DFT results

InGaAl₂P₄ (P3m1, No. 156), +1.5% biaxial strain parallel to (0001)
functional: GFN1-xTB (tight binding)
remark: without LO-TO splitting
ω_max(Γ): 388 cm⁻¹

L12 Fe₃Pt, P = 9 GPa
functional: DFT-PBE
remark: without LO-TO splitting
ω_max(Γ): 295 cm⁻¹

rock salt LaSb, +1.5% (001) biaxial strain, out-of-plane dimension fixed
functional: revPBE+D3(BJ)-ATM
remark: without LO-TO splitting
ω_max(Γ): 132 cm⁻¹

1T-HfSe₂, -3% biaxial strain parallel to (0001)
functional: rev-vdW-DF2
remark: without LO-TO splitting
ω_max(Γ): 229 cm⁻¹

GaBNSb (P3m1, No. 156)
functional: MACE-MPA-0 (machine-learned potential)
remark: without LO-TO splitting
ω_max(Γ): 596 cm⁻¹

ZrGeSi2O8 (C2/m)
functional: SevenNet-0 (machine-learned potential)
remark: without LO-TO splitting
ω_max(Γ): 854 cm⁻¹

Ni2CuPb (P3m1)
functional: PET-OMat-S (machine-learned potential)
remark: without LO-TO splitting
ω_max(Γ): 195 cm⁻¹

O3-type NaCrS2 (R-3m)
functional: DFT-r2SCAN
remark: without LO-TO splitting
ω_max(Γ): 343 cm⁻¹